Computed values

crystal, symmetry, case, functional, remark, result
(11-20) Al2CNTi4 surface, P-3m1, slab thickness = 4.5 Å, DFT (PBE), -, mean nearest-neighbour distance 2.198 angstrom; height difference between the highest and lowest nuclei in the film 2.964 angstrom; minimum nearest-neighbour distance 1.943 angstrom
Y2O3, R-3c, "(0001) surface, 5.1 Å film", DFT (PBE), -, mean nearest-neighbour distance 2.107 angstrom; height difference between the highest and lowest nuclei in the film 3.737 angstrom; minimum nearest-neighbour distance 2.066 angstrom
PbSnTe2, -, "(110) film, about 10 Å thick ({100} on the underlying cubic axes), with Cd for the outermost Sn", DFT (PBEsol), -, mean nearest-neighbour distance 3.081 angstrom; geometric thickness (center to center of the outermost atoms) 6.447 angstrom; first-neighbor distance from a substitutional site to the film's host atoms 2.912 angstrom
(11-20) WC-type CCr surface, P-6m2, slab thickness = 5.3 Å, DFT (PBEsol), doubtful, mean nearest-neighbour distance 1.926 angstrom; height difference between the highest and lowest nuclei in the film 3.804 angstrom; minimum nearest-neighbour distance 1.871 angstrom
galena (PbS), -, "(001) surface, slab thickness = 6.0 Å", DFT (PBE), -, mean nearest-neighbour distance 2.700 angstrom; height difference between the highest and lowest nuclei in the film 2.809 angstrom; minimum nearest-neighbour distance 2.700 angstrom
(11-20) WC-type SZr surface, -, slab thickness = 8.6 Å, DFT (PBE), -, mean nearest-neighbour distance 2.587 angstrom; height difference between the highest and lowest nuclei in the film 7.057 angstrom; minimum nearest-neighbour distance 2.559 angstrom
(110) zinc-blende FeN surface, -, slab thickness = 7.5 Å, DFT (PBE), -, mean nearest-neighbour distance 1.791 angstrom; height difference between the highest and lowest nuclei in the film 6.111 angstrom; minimum nearest-neighbour distance 1.750 angstrom
gold tin antimonide (AuSn2Sb2), C2/c, "(001) surface, slab thickness = 6.5 Å", DFT (PBEsol), -, mean nearest-neighbour distance 2.681 angstrom; height difference between the highest and lowest nuclei in the film 5.862 angstrom; minimum nearest-neighbour distance 2.654 angstrom
scandium tantalum oxide (ScTaO4), C2/m, "(001) surface, slab thickness = 13.0 Å", DFT (PBEsol), -, mean nearest-neighbour distance 1.930 angstrom; height difference between the highest and lowest nuclei in the film 11.36 angstrom; minimum nearest-neighbour distance 1.816 angstrom
GePt2Si, -, "(001) surface slab, about 7 Å thick, orientation given in the ordered crystal's axes, with tin in place of the outermost germanium", DFT (PBEsol), -, mean nearest-neighbour distance 2.426 angstrom; geometric thickness (center to center of the outermost atoms) 6.339 angstrom; first-neighbor distance from a substitutional site to the film's host atoms 2.759 angstrom
(001) rock-salt SbY surface, -, slab thickness = 9.2 Å, DFT (PBEsol), -, mean nearest-neighbour distance 3.009 angstrom; height difference between the highest and lowest nuclei in the film 6.300 angstrom; minimum nearest-neighbour distance 2.958 angstrom
(110) beta-AlCo surface, -, slab thickness = 4.0 Å, DFT (PBEsol), -, mean nearest-neighbour distance 2.452 angstrom; height difference between the highest and lowest nuclei in the film 2.276 angstrom; minimum nearest-neighbour distance 2.452 angstrom
barium hafnium oxide (Ba2HfO4), I4/mmm, "(001) surface, slab thickness = 20.3 Å", DFT (PBE), -, mean nearest-neighbour distance 2.285 angstrom; height difference between the highest and lowest nuclei in the film 17.81 angstrom; minimum nearest-neighbour distance 2.068 angstrom
(100) O4PSc surface, I-4, slab thickness = 11.4 Å, DFT (PBE), -, mean nearest-neighbour distance 1.605 angstrom; height difference between the highest and lowest nuclei in the film 10.51 angstrom; minimum nearest-neighbour distance 1.477 angstrom
(001) orthorhombic PtSi surface, -, slab thickness = 9.0 Å, DFT (PBE), -, mean nearest-neighbour distance 2.414 angstrom; height difference between the highest and lowest nuclei in the film 7.991 angstrom; minimum nearest-neighbour distance 2.387 angstrom
matlockite (ClFPb), P4/nmm, "(100) surface, slab thickness = 8.1 Å", DFT (PBEsol), -, mean nearest-neighbour distance 2.522 angstrom; height difference between the highest and lowest nuclei in the film 6.235 angstrom; minimum nearest-neighbour distance 2.289 angstrom
lithium cadmium oxide (LiCdO2), R-3m, "(11-20) surface, slab thickness = 9.6 Å", DFT (PBEsol), -, mean nearest-neighbour distance 2.062 angstrom; height difference between the highest and lowest nuclei in the film 8.040 angstrom; minimum nearest-neighbour distance 1.892 angstrom
(010) AsIn3PSb surface, Cm, slab thickness = 8.7 Å, r2SCAN meta-GGA, -, mean nearest-neighbour distance 2.602 angstrom; height difference between the highest and lowest nuclei in the film 7.501 angstrom; minimum nearest-neighbour distance 2.521 angstrom
indium gallium aluminum nitride (InGa2Al3N6), Cm, "(010) surface, slab thickness = 14.4 Å", DFT (PBEsol), -, mean nearest-neighbour distance 1.893 angstrom; height difference between the highest and lowest nuclei in the film 13.25 angstrom; minimum nearest-neighbour distance 1.787 angstrom
lithium scandium oxide (LiScO2), P41212, "(001) surface, slab thickness = 4.9 Å", r2SCAN meta-GGA, -, mean nearest-neighbour distance 1.900 angstrom; height difference between the highest and lowest nuclei in the film 3.464 angstrom; minimum nearest-neighbour distance 1.848 angstrom
(111) L12-ordered Fe3Pt surface, -, slab thickness = 10.6 Å, DFT (PBEsol), -, mean nearest-neighbour distance 2.576 angstrom; height difference between the highest and lowest nuclei in the film 8.504 angstrom; minimum nearest-neighbour distance 2.548 angstrom
NbCoPb, F-43m, "(110) surface, 10.6 Å film", DFT (PBEsol), -, mean nearest-neighbour distance 2.496 angstrom; height difference between the highest and lowest nuclei in the film 9.094 angstrom; minimum nearest-neighbour distance 2.357 angstrom
MnP-type PtGe, Pnma, "(001) surface, 15.2 Å film", r2SCAN meta-GGA, -, mean nearest-neighbour distance 2.483 angstrom; height difference between the highest and lowest nuclei in the film 14.45 angstrom; minimum nearest-neighbour distance 2.439 angstrom
(100) rutile GeO2 surface, -, slab thickness = 6.6 Å, r2SCAN meta-GGA, -, mean nearest-neighbour distance 1.841 angstrom; height difference between the highest and lowest nuclei in the film 6.338 angstrom; minimum nearest-neighbour distance 1.815 angstrom
(0001) ε-In2S3 surface, -, slab thickness = 11.7 Å, DFT (PBEsol), -, mean nearest-neighbour distance 2.556 angstrom; height difference between the highest and lowest nuclei in the film 9.021 angstrom; minimum nearest-neighbour distance 2.488 angstrom
Au-Cd compound AuCd, -, "(11-20) surface slab, roughly 8 Å in thickness, outermost Cd sites occupied by In", DFT (PBEsol), -, mean nearest-neighbour distance 2.800 angstrom; geometric thickness (center to center of the outermost atoms) 6.452 angstrom; first-neighbor distance from a substitutional site to the film's host atoms 2.795 angstrom
silver aluminum sulfide (AgAlS2), P3m1, "(11-20) surface, slab thickness = 8.7 Å", DFT (PBEsol), -, mean nearest-neighbour distance 2.318 angstrom; height difference between the highest and lowest nuclei in the film 7.467 angstrom; minimum nearest-neighbour distance 2.257 angstrom
(100) β-NaFeO2-type MgN2Si surface, -, slab thickness = 10.6 Å, DFT (PBE), -, mean nearest-neighbour distance 1.794 angstrom; height difference between the highest and lowest nuclei in the film 9.082 angstrom; minimum nearest-neighbour distance 1.657 angstrom
BiS3Sb, P21/m, "atomically thin sheet, layer count 2", PBE+D3(BJ), -, mean nearest-neighbour distance 2.666 angstrom; geometric thickness (center to center of the outermost atoms) 15.73 angstrom; mean interlayer spacing ⟨d⟩ 9.163 angstrom
L12 FeNi3, Pm-3m, "(111) surface, 6.0 Å film", DFT (PBEsol), -, mean nearest-neighbour distance 2.436 angstrom; height difference between the highest and lowest nuclei in the film 3.983 angstrom; minimum nearest-neighbour distance 2.430 angstrom
Ti-Ta-Ru compound TiTaRu2, P4/mmm, "(110) surface, slab thickness = 4.3 Å", DFT (PBEsol), -, mean nearest-neighbour distance 2.544 angstrom; height difference between the highest and lowest nuclei in the film 2.168 angstrom; minimum nearest-neighbour distance 2.540 angstrom
copper niobium oxide (CuNbO3), R-3c, "(11-20) surface, slab thickness = 5.1 Å", DFT (PBEsol), -, mean nearest-neighbour distance 1.863 angstrom; height difference between the highest and lowest nuclei in the film 4.632 angstrom; minimum nearest-neighbour distance 1.789 angstrom